Simulation summary

TiNbAl4 in No. 6 by MACE-MPA-0 (machine-learned potential) -> mixing enthalpy with respect to Cmmm TiAl2 and Cmmm NbAl2 -11.76 meV atom⁻¹